First-principles data

At the DFT-PBEsol level, a neutral vacant Ti site in Ti<sub>2</sub>CSb [R-3m] (pure-element reservoirs, 28-atom supercell) shows a formation energy of 3.29 eV.

At the DFT-PBEsol level, CrPt6In [P4/mmm] shows an electronic density of states near the Fermi level (within about 0.4 eV) of 0.922 states/eV per atom, an electron spin polarization in an energy window around E<sub>F</sub> of 43.92 % and a highest spin moment of any atom of 2.492 Bohr magnetons.

At the DFT-PBEsol level, a thin (001)-oriented layer of Ta<sub>2</sub>W (thickness of about 10 Å, with substitution of the outermost Ta by Ti) shows a work function φ of 3.32 eV.

According to mBEEF, Zn4In4PO9 [Cm] (far pair) (remark: doubtful: it includes the strain energy of another functional's geometry) has an E<sub>int</sub> of the pair (< 0 for attraction) of -0.767 eV.

At the HLE16 level, Cd<sub>4</sub>Zn<sub>2</sub>S<sub>5</sub>Te [P1] shows a calculated width of the largest electronic gap close to E<sub>F</sub> of 1.536 eV and a calculated occupied-unoccupied gap of 1.536 eV.

At the HSE12 level, a neutral interstitial O atom in Ir<sub>4</sub>Rh<sub>5</sub> [I4/mmm] (27-atom supercell) shows an electronic density of states near the Fermi level (within about 0.4 eV) of 0.807 states/eV per atom.

At the DFT-PBEsol level, the Ni<sub>2</sub>Ge<sub>3</sub>O<sub>8</sub>(100) surface [C2/m] (4.7 Å thick film) shows a net magnetization of 0.31 μB/atom.

At the DFT-PBEsol level, Tl2Fe3S4 [C2/m] shows an electronic density of states near the Fermi level (within about 0.4 eV) of 0.712 states/eV per atom.

According to PET-OMAD-S (machine-learned potential), ZnCP<sub>2</sub> [I-42d] has a polycrystalline shear modulus in the Voigt-Reuss-Hill approximation of 11.15 GPa, a modulus of elasticity (Hill average) of 30.13 GPa, an elastic stiffness coefficient c<sub>11</sub> of 34.30 GPa, an elastic stiffness coefficient c<sub>12</sub> of 23.84 GPa, an elastic stiffness coefficient c<sub>13</sub> of 35.75 GPa and an elastic stiffness coefficient c<sub>33</sub> of 93.61 GPa.

According to DFT-r2SCAN, Heusler YAg<sub>2</sub>In has a formation enthalpy of -0.42 eV per atom.

At the DFT-HSE06 level, the TiMo<sub>2</sub>(10-11) surface [P-3m1] (8.9 Å thick film) shows a calculated energy gap of 0.00 eV.

According to DFT-r2SCAN, Rb<sub>8</sub>Na<sub>4</sub>BiAs<sub>3</sub> [Imm2] has a bulk modulus K of 14 GPa.